With r2SCAN+rVV10, we obtain for a slab model of the tetragonal HfO2 (110) surface (P42/nmc, free-standing, 6 cation layers) (orientation given for a 3.6 × 3.6 × 5.2 Å bulk cell, each surface carrying 1 adsorbed NH3 per 26 Å²) (remark: not checked against measurements; it may have no barrier to the lower form; only metastable) a magnitude of the in-plane relative cation–anion displacement in the middle of the slab of 0.026 Å and a magnitude of the relative cation–anion displacement along the surface normal in the middle of the slab of 0.000 Å.